Computed values

CuAu-I ordered In0.5Ga0.5As, S_{As}–H_{i} pair, ordered phase of the alloy, minimum-energy defect configuration at each q by HSE06 hybrid DFT (remark: not checked against measurements) => relaxation volume of the defect with charge 0 4.7 Å³, dE_f/dε for biaxial strain in the (001) plane, tension positive, q = 0 -35 meV/%, strain coefficient of the formation energy (tension positive) for uniaxial loading along [100] of the tetragonal cell with free lateral relaxation, most negative or least positive over orientations, charge 0 -39 meV/%, upper limit over orientations of the formation energy vs. tensile strain slope, [100] uniaxial stress in the tetragonal setting, charge 0 5 meV/%